| Compound | Space group | Theory | Result |
|---|---|---|---|
| MnHgS2 | P-4m2, No. 115 | r2SCAN+rVV10, averaged at 300 K | direction-averaged hole mass 2.71 m₀ |
| IrSc2H2 | I4/mmm, No. 139 | r2SCAN | net magnetic moment μ 0.00 μB/atom |
| ScCuH2 | P4/mmm | r2SCAN | maximum atomic magnetic moment μ_max 0.20 μB; J_s 0.11 T; absolute DOS spin polarization at E_F 0.0 %; min(E_non-FM) − E_FM 7 meV per magnetic atom |
| KBrO3 | R3m | HSE06 | calculated band gap E_g 5.60 eV |
| TcAlCaO6 | F-43m, No. 216 | r2SCAN | crystal density 4.20 g/cm3; energy relative to the most stable decomposition products 192 meV atom⁻¹; cohesive energy (E_coh) 5.51 eV atom⁻¹ |
| ThBe2F8 | I-4m2, No. 119 | r2SCAN | frequency shift per unit pressure of the highest Gamma-point phonon 5.15 cm⁻¹ per GPa; Grüneisen parameter γ of the highest Γ-point mode 0.39; pressure derivative of the highest Raman-active phonon frequency 5.15 cm⁻¹ per GPa; lowest Grüneisen coefficient of Brillouin-zone-centre vibrations with frequencies exceeding 50 cm⁻¹ -3.70; bulk modulus from hydrostatic compression 68 GPa; frequency of the highest optical mode at q = 0 neglecting LO–TO splitting 890 1/cm |
| BeMoB | P-6m2, No. 187 | PBEsol | ρ(300 K) for 8 nm × 8 nm wire 14.9 micro-ohm cm |
| Ta10HfO25 | P-4m2, No. 115 | r2SCAN | crystal density 8.07 g/cm3; energy relative to the most stable decomposition products 79 meV atom⁻¹; cohesive energy (E_coh) 7.36 eV atom⁻¹; total DOS at the Fermi energy 0.24 per eV per atom |